First-principles data

| Compound | Space group | Case | Method | Result | experiment |
|---|---|---|---|---|---|
| scandium yttrium indium oxide Sc$_{2}$YInO$_{6}$ | No. 146 | under biaxial strain of +0.5% in the (0001) plane | r2SCAN meta-GGA | calculated VBM–CBM gap 4.23 eV | - |
| ordered NbReS$_{2.5}$Se$_{1.5}$ | No. 156 | - | PBE+D3(BJ) | formation enthalpy -0.67 eV atom⁻¹ | - |
| KYTi2O6 | Amm2 | on the lattice of KLaTi2O6 | GGA-PBE | calculated minimum direct energy gap 2.734 eV | - |
| fcc Au | - | - | CHGNet 0.3.0 (machine-learned potential) | speed of sound (longitudinal, polycrystalline) 2.555 km/s; shear sound speed (polycrystalline) 0.654 km/s; θ$_{D}$ from the mean sound velocity 84.64 K | longitudinal speed of sound 3240 m/s (293 K, hard-drawn), transverse speed of sound 1200 m/s (293 K, hard-drawn), Debye temperature 164 K (calorimetric, low temperature) |